Computed values

We ran LAK on Li8SiGeO8 in Amm2, orthorhombic and found that its electron effective mass is 0.65 m_e. When In3AlP3Sb in Aem2 is calculated with BLYP+D3(BJ) (remark: doubtful: the gap is so narrow that the bands may be inverted), the electron effective mass is 0.06 m_e. We ran DFT-PBE on Sn2GeSi3N8 in Pm, monoclinic and found that its electron effective mass is 0.32 m_e. We ran DFT-PBE on MgAlInTiN4 in P3m1, trigonal and found that its electron effective mass is 0.79 m_e. When Y3Ga2InN6 in Cm, monoclinic is calculated with TPSS, the electron effective mass is 0.20 m_e. When BaPbHfZrO6 in Pmmm, orthorhombic is calculated with DFT-PBEsol (remark: doubtful), the electron effective mass is 0.65 m_e. When a free-standing 2D crystal of Hf2ZrTiS8 in P2/m, monoclinic (2 layers) is calculated with r²SCAN+D3(BJ), the electron effective mass is 0.60 m_e. We ran PBEsol+D3(BJ) on NaInTe2 in I4/mcm, tetragonal and found that its electron effective mass is 0.24 m_e. We ran DFT-PBE on Sr2MoRuO6 in I4/m, tetragonal (remark: doubtful) and found that its electron effective mass is 0.51 m_e. We ran DFT-PBEsol on YScAl2N4 in Pmmm, orthorhombic and found that its electron effective mass is 0.22 m_e. We ran DFT-PBE on Al2TaNbO8 in Cm, monoclinic (remark: doubtful) and found that its electron effective mass is 2.83 m_e. When WMoS2Te2 in Cm is calculated with DFT (LDA), the electron effective mass is 0.49 m_e. When ScIn2Al3Mg3O12 in Cm, monoclinic is calculated with LAK, the electron effective mass is 0.38 m_e. When a free-standing 2D crystal of In2SeS in P6_3mc, hexagonal (1 layer) is calculated with DFT (r2SCAN), the electron effective mass is 0.23 m_e. We ran DFT-PBEsol on a free-standing 2D crystal of HfPtS2Se2 in Pm, monoclinic (1 layer) and found that its electron effective mass is 0.42 m_e. When In2SnSiO7 in Cm, monoclinic is calculated with DFT (LDA), the electron effective mass is 0.28 m_e.